{"compound": "amorphous Ga-Zn oxide (Ga:Zn = 5:1)", "system": "O atom (bonded to 3 Ga; 3.33 Å from the defect) at interstitial H (charge +1; as a hydroxyl; nearest metals Ga at 2.4 Å, Zn at 2.5 Å, Zn at 2.5 Å, Ga at 2.6 Å and Ga at 2.8 Å)", "method": "LAK on r2SCAN geometries", "remark": "such values missed their lab check; a learned potential made the glass", "¹⁷O QCC (C_Q) [MHz]": 5.83}
{"compound": "ligand-transfer intermediate in the gas-phase reaction Ni(CH3)Cl + Al(CH3)3 → Ni(CH3)2 + Al(CH3)2Cl", "system": "triplet, with both the old and the new bonds", "method": "r2SCAN-D4//ωB97X-D3(BJ)", "remark": "not checked against measurements", "enthalpy relative to the separated reactants at 298 K [kJ mol⁻¹]": -142.2}
{"compound": "polar orthorhombic (Pca21) HfO2 with Ti on 6.25% of the cation sites", "system": "clamped to the polar phase's (001) plane at +1% biaxial strain, in its own lowest orientation, one quasi-random Hf30Ti2O64 cell", "method": "r2SCAN+rVV10", "remark": "not checked against measurements", "minimum pseudocubic lattice parameter [Å]": 4.977, "middle pseudocubic lattice parameter [Å]": 5.048, "longest pseudocubic axis [Å]": 5.274}
{"compound": "Hf_Si near the HfO2/Si(001) interface", "system": "2.7 Å into the Si from interface 2, the lower (001) face of Si against HfO2, at a site bonded to 4 Si", "method": "HSE06", "remark": "one site in one model; this method missed its lab check", "isotropic Si-29 hyperfine coupling constant of the atom with the largest spin density, charge state +1 [MHz]": -69.5}
{"compound": "an extra Ir atom in amorphous Y2Si2O7", "system": "Fermi level at mid-gap", "method": "r2SCAN+rVV10 on r2SCAN geometries", "remark": "not checked against measurements; a learned potential made the glass", "lowest-energy charge state [e]": 1}
{"compound": "amorphous In-Ga-Zn-O (In:Ga:Zn = 5:1:6)", "system": "18 O atoms (those within 4 Å of the defect) at an O vacancy with one H 2.7 Å away (charge -1; as H on metal; the missing O was bonded to 1 In and 3 Zn; the metals nearest to the vacant site are Zn at 1.6 Å, Zn at 1.8 Å, In at 2.0 Å, Zn at 2.2 Å and Zn at 3.1 Å)", "method": "r2SCAN", "remark": "not checked against measurements; a learned potential made the glass; it may ionize in a larger cell; metals trap two of the electrons, and in HSE06 such forms are almost never as stable as charge +1; without the cell's charged background, about 0.2 eV higher per unit of positive charge", "average O 1s XPS binding-energy shift (initial-state approximation, referenced to the same atoms without the defect) [eV]": -0.05}
{"compound": "initially bare Ir(100), after adsorbing 6.8 I per nm²", "system": "1.18 nm² cell", "method": "r2SCAN+rVV10", "broken back-bond count per simulation cell": 0}
{"compound": "NH3* on Mo(110) at an EtCp precoverage of 2.3 nm⁻²", "system": "1.75 nm² cell", "method": "r2SCAN+rVV10//rev-vdW-DF2", "remark": "the same calculation in rev-vdW-DF2 missed its lab check on clean surfaces", "adsorption energy, with more negative values meaning stronger binding [eV]": -0.66}
{"compound": "bare GaAs(110)", "system": "As atom (bonded to 3 H, and to Ga of the surface) of intact adsorbed AsH3, coverage 0.74 per nm²", "method": "HSE06 ΔSCF on r2SCAN+rVV10 geometries", "remark": "its lab check passed, but had no case like this; its calibration, in a metal, may not carry over", "EB(As 3d5/2) (adsorbate-free surface E_vac = 0, calibrated to one experimental line) [eV]": 48.17}
{"compound": "trimethylsilylated α-cristobalite SiO2(101) (2.4 OSiMe3/nm², 2.4 OH/nm²)", "system": "Ti atom (bonded to 4 Br, and to O of the surface) of intact adsorbed TiBr4, coverage 0.61 per nm²", "method": "PBEsol ΔSCF on r2SCAN+rVV10 geometries", "remark": "not checked against measurements; one of several forms of this termination; less sure, as electrons probably drifted into a level that the hole pulls down; less sure for a transition metal in a compound", "Ti 2p3/2 core-level shift with respect to Ti bound to 4 Br atoms in gaseous TiBr4 [eV]": -1.56}
{"compound": "the gas-phase insertion HfI4 + SiF2 → Hf(SiF2I)I3", "method": "r2SCAN-D4//ωB97X-D3(BJ)", "remark": "the same calculation in ωB97M-V missed its lab check on transition metals' reaction enthalpies; the bond is only partly broken in the product", "ΔrH(298 K) [kJ mol⁻¹]": -54.1}
{"compound": "surface reaction CH3CH2I* → C2H5* + I* on the (111) face of rhodium at an initial methylcyclopentadienyl (MeCp) coverage of 1.9 nm⁻²", "system": "1.57 nm² cell", "method": "r2SCAN+rVV10//rev-vdW-DF2", "remark": "not checked against measurements; the slab's lower magnetic state isn't used", "reaction energy with each species adsorbed separately [eV]": -1.45}